{"compound": "pristine Ir(111)", "system": "surface Ir atom (bonded to 9 Ir, and to N of the adsorbate; level with the adsorbate-free surface's top heavy atom; one of 3 alike) beside the adsorbed product of the step N2H4 → NHNH2* + H* (N2H4 dissociates at a bond to H), coverage 0.98 per nm²", "method": "RPBE ΔSCF on r2SCAN+rVV10 geometries", "remark": "the product may have lower forms", "core-level Ir 4f7/2 binding energy (from the Fermi level, calibrated to one measured line) [eV]": 60.65, "core-level Ir 4f7/2 binding-energy shift (relative to the substrate's own line) [eV]": -0.16}